Formula & Symmetry & Theory & Result \\
\hline
C4H6S4 & No. 14 & r2SCAN+SOC & valence-band spin splitting 0.00 meV; linear spin-splitting coefficient for holes 0.00 eV Å; magnitude of the conduction-band spin splitting 0.00 meV; k-linear conduction-band spin-splitting coefficient 0.00 eV Å \\
PdP2 & C2/c & r2SCAN+SOC & valence-band spin splitting 0.00 meV; linear spin-splitting coefficient for holes 0.00 eV Å; magnitude of the conduction-band spin splitting 0.00 meV; k-linear conduction-band spin-splitting coefficient 0.00 eV Å \\
SrN2H6I2 & No. 12 & r2SCAN+SOC & valence-band spin splitting 0.00 meV; linear spin-splitting coefficient for holes 0.00 eV Å; magnitude of the conduction-band spin splitting 0.00 meV; k-linear conduction-band spin-splitting coefficient 0.00 eV Å \\
CsCdAsCl6 & P312 & r2SCAN+SOC & valence-band spin splitting 1 meV; magnitude of the conduction-band spin splitting 160 meV \\
C3H7ClN6 & No. 12 & r2SCAN+SOC & valence-band spin splitting 0.00 meV; linear spin-splitting coefficient for holes 0.00 eV Å; magnitude of the conduction-band spin splitting 0.00 meV; k-linear conduction-band spin-splitting coefficient 0.00 eV Å \\
CsNiPS4 & I4/mcm & r2SCAN+SOC & valence-band spin splitting 0.00 meV; linear spin-splitting coefficient for holes 0.00 eV Å; magnitude of the conduction-band spin splitting 0.00 meV; k-linear conduction-band spin-splitting coefficient 0.00 eV Å \\
CdBiI & No. 11 & r2SCAN+SOC & valence-band spin splitting 0.00 meV; linear spin-splitting coefficient for holes 0.00 eV Å; magnitude of the conduction-band spin splitting 0.00 meV; k-linear conduction-band spin-splitting coefficient 0.00 eV Å \\
CsBrF2 & R-3m & r2SCAN+SOC & valence-band spin splitting 0.00 meV; linear spin-splitting coefficient for holes 0.00 eV Å; magnitude of the conduction-band spin splitting 0.00 meV; k-linear conduction-band spin-splitting coefficient 0.00 eV Å \\
ScTaPt2Sn2 & Pmn21 & r2SCAN+SOC & valence-band spin splitting 0.00 meV; linear spin-splitting coefficient for holes 0.09 eV Å; magnitude of the conduction-band spin splitting 12 meV; k-linear conduction-band spin-splitting coefficient 0.29 eV Å \\
Ta2TiMg2N6 & No. 12 & r2SCAN+SOC & valence-band spin splitting 0.00 meV; linear spin-splitting coefficient for holes 0.00 eV Å; magnitude of the conduction-band spin splitting 0.00 meV; k-linear conduction-band spin-splitting coefficient 0.00 eV Å \\
C12H15N3S2 & No. 9 & r2SCAN+SOC & valence-band spin splitting 0.00 meV; magnitude of the conduction-band spin splitting 0.00 meV \\
CdTlNaF6 & No. 102 & r2SCAN+SOC & valence-band spin splitting 6 meV; magnitude of the conduction-band spin splitting 0.00 meV \\
YKGeSe4 & No. 4 & r2SCAN+SOC & valence-band spin splitting 11 meV; linear spin-splitting coefficient for holes 0.19 eV Å; magnitude of the conduction-band spin splitting 1 meV \\
Au2CsPS4 & No. 23 & r2SCAN+SOC & valence-band spin splitting 39 meV; linear spin-splitting coefficient for holes 0.29 eV Å; magnitude of the conduction-band spin splitting 62 meV \\
C12H17NO3 & No. 2 & r2SCAN+SOC & valence-band spin splitting 0.00 meV; linear spin-splitting coefficient for holes 0.00 eV Å; magnitude of the conduction-band spin splitting 0.00 meV; k-linear conduction-band spin-splitting coefficient 0.00 eV Å \\
Sn3Y2Pb3S12 & No. 26 & r2SCAN+SOC & valence-band spin splitting 4 meV; linear spin-splitting coefficient for holes 0.07 eV Å; magnitude of the conduction-band spin splitting 0.00 meV \\
Mg(ClO4)2·4H2O & No. 12 & r2SCAN+SOC & valence-band spin splitting 0.00 meV; linear spin-splitting coefficient for holes 0.00 eV Å; magnitude of the conduction-band spin splitting 0.00 meV; k-linear conduction-band spin-splitting coefficient 0.00 eV Å \\
Rb2CuAuF8 & Immm & r2SCAN+SOC & valence-band spin splitting 0.00 meV; linear spin-splitting coefficient for holes 0.00 eV Å; magnitude of the conduction-band spin splitting 0.00 meV; k-linear conduction-band spin-splitting coefficient 0.00 eV Å \\
BaSrTi2O6 & I4mm & r2SCAN+SOC & valence-band spin splitting 0.00 meV; magnitude of the conduction-band spin splitting 0.00 meV \\
C21H15BrO & No. 9 & r2SCAN+SOC & valence-band spin splitting 1 meV; magnitude of the conduction-band spin splitting 0.00 meV \\
AuBiO3 & No. 62 & r2SCAN+SOC & valence-band spin splitting 0.00 meV; linear spin-splitting coefficient for holes 0.00 eV Å; magnitude of the conduction-band spin splitting 0.00 meV; k-linear conduction-band spin-splitting coefficient 0.00 eV Å \\
TlKS & No. 11 & r2SCAN+SOC & valence-band spin splitting 0.00 meV; linear spin-splitting coefficient for holes 0.00 eV Å; magnitude of the conduction-band spin splitting 0.00 meV; k-linear conduction-band spin-splitting coefficient 0.00 eV Å \\
ZrSeS & Pmn21 & r2SCAN+SOC & valence-band spin splitting 0.00 meV; magnitude of the conduction-band spin splitting 0.00 meV \\
C11H19NO & No. 2 & r2SCAN+SOC & valence-band spin splitting 0.00 meV; linear spin-splitting coefficient for holes 0.00 eV Å; magnitude of the conduction-band spin splitting 0.00 meV; k-linear conduction-band spin-splitting coefficient 0.00 eV Å \\